monoclinic Co₁₂Fe₅Sm₂C (C2/m) was studied in r²SCAN, where its mass density equals 8.46 g/cc, its formation energy with respect to competing phases equals 126 meV/atom and its DOS(EF) equals 0.77 per eV per atom.
monoclinic Hg₇Au₃ (C2/m) was studied in r²SCAN, where its mass density equals 14.12 g/cc, its formation energy with respect to competing phases equals 55 meV/atom, its cohesive energy equals 1.31 eV/atom and its DOS(EF) equals 0.28 per eV per atom.
Y3O (R-3c) was studied in r²SCAN+rVV10, where its mass density equals 5.09 g/cc, its formation energy with respect to competing phases equals 83 meV/atom, its cohesive energy equals 5.52 eV/atom and its DOS(EF) equals 0.80 per eV per atom.
Within r²SCAN+rVV10, PrPS (Pnma) is found to have a mass density of 5.05 g/cc and a formation energy with respect to competing phases of -70 meV/atom.
trigonal ULu₂O₆ (P321) was studied in r²SCAN, where its mass density equals 8.94 g/cc, its formation energy with respect to competing phases equals 64 meV/atom and its cohesive energy equals 7.09 eV/atom.
triclinic V₂MgTeO₇ (P-1) was studied in r²SCAN, where its mass density equals 4.34 g/cc, its formation energy with respect to competing phases equals 9 meV/atom and its cohesive energy equals 5.34 eV/atom.
Within r²SCAN+rVV10, orthorhombic Bi₃Sc₄Se (Cmmm) is found to have a mass density of 7.32 g/cc, a formation energy with respect to competing phases of 43 meV/atom, a cohesive energy of 4.47 eV/atom and a DOS(EF) of 0.33 per eV per atom.
Within r²SCAN, orthorhombic AlGd₃O₆ (Cmc2₁) is found to have a mass density of 7.24 g/cc, a formation energy with respect to competing phases of 12 meV/atom and a cohesive energy of 6.91 eV/atom.
Within r²SCAN, cubic Au₁₃Li₃ (Im-3m) is found to have a mass density of 16.07 g/cc, a formation energy with respect to competing phases of 3 meV/atom, a cohesive energy of 3.32 eV/atom and a DOS(EF) of 0.31 per eV per atom.
trigonal In₂Ca₂SeS₄ (P-3m1) was studied in rev-vdW-DF2, where its mass density equals 3.70 g/cc and its formation energy with respect to competing phases equals 56 meV/atom.
DyHCl2 (P21/m) was studied in r²SCAN+rVV10, where its mass density equals 4.82 g/cc and its formation energy with respect to competing phases equals 111 meV/atom.
Within r²SCAN+rVV10, trigonal HgRu₂Y₃ (P-3m1) is found to have a mass density of 8.81 g/cc, a formation energy with respect to competing phases of 65 meV/atom, a cohesive energy of 4.91 eV/atom and a DOS(EF) of 0.52 per eV per atom.